Computed values

scandium manganese sulfide Sc2MnS4 (space group C2/m), As on the S site (As_S) (4-fold site), substitution level 1/16 / DFT-PBEsol / substitution energy: 2.4 eV
In6Al2N5P3 (space group P1), Co substituting for Al (next to 1 N), 1 in 4 / DFT (LDA) (remark: doubtful: it includes the strain energy of another functional's geometry) / substitution energy: 2.0 eV
cesium lithium iron sulfide CsLiFeS2 (space group Cmme), P on the S site (P_S), substitution level 1/12 / DFT-HSE06 (remark: doubtful: the cells may be in different spin or electronic states, so their differences needn't come from the stated change) / substitution energy: 2.2 eV
HfRuPdGa (space group I-4m2), Zr substituting for Hf, 1 in 8 / DFT-PBEsol / substitution energy: 0.1 eV
Sr-Ir-In compound SrIrIn4 (space group Pmma), Zn on the In site (Zn_In) (next to 2 Ir), substitution level 1/16 / rMS-RPBEl (remark: doubtful: it includes the strain energy of another functional's geometry) / substitution energy: 0.0 eV
yttrium scandium copper sulfide YSc4CuS8 (space group R3m), Br on the S site (Br_S) (next to 1 Cu and 3 Sc), substitution level 1/16 / WC (remark: doubtful: it includes the strain energy of another functional's geometry) / substitution energy: 0.2 eV
SrSiO3 (space group P-1), Lu substituting for Sr (site 3 of 3), 1 in 6 / PBEsol+D3(BJ) (remark: doubtful: it includes the strain energy of another functional's geometry) / substitution energy: 2.0 eV
zirconium titanium platinum silicide ZrTi3Pt4Si4 (space group Pm), Ta on the Ti site (Ta_Ti) (site 1 of 3), substitution level 1/6 / DFT-r2SCAN / substitution energy: 0.9 eV
Ga2B2P3Sb (space group P1), Se on the P site (Se_P) (site 2 of 6), substitution level 1/12 / DFT (LDA) (remark: doubtful: it includes the strain energy of another functional's geometry) / substitution energy: 1.0 eV
stannite Cu2CdGeSe4, Na on the Ge site (Na_Ge), substitution level 1/4 / DFT-PBEsol / substitution energy: 0.8 eV
Sr-Ga-Al compound Sr2Ga2Al (space group C2/m), Ge on the Ga site (Ge_Ga) (9-fold site), substitution level 1/12 / DFT-r2SCAN / substitution energy: -0.6 eV
bismuth tin arsenide Bi2Sn3As6 (space group Cm), Al on the Sn site (Al_Sn) (site 1 of 3), substitution level 1/9 / DFT-HSE06 / substitution energy: -0.3 eV
V4InC2As (space group P-6m2), Cr on the vanadium site (Cr_V) (site 2 of 2), substitution level 1/16 / DFT (LDA) (remark: doubtful: it includes the strain energy of another functional's geometry) / substitution energy: 0.9 eV
C15 YCo2, Lu on the Y site (Lu_Y), substitution level 1/8 / SevenNet-l3i5 (machine-learned potential) / substitution energy: -0.3 eV
Nb3Se5 (space group P1), Cl substituting for Se (site 4 of 10), 1 in 30 / DFT-PBEsol / substitution energy: 0.4 eV
nickel boride NiB4 (space group R-3m), Ga on the B site (Ga_B) (7-fold site), substitution level 1/52 / SevenNet-l3i5 (machine-learned potential) / substitution energy: 0.0 eV